{"compound": "rhombohedral KAg2BiCl6", "space_group": "R3", "method": "r2SCAN+rVV10", "valence-band separation E_v1 − E_v2 [eV]": 0.00}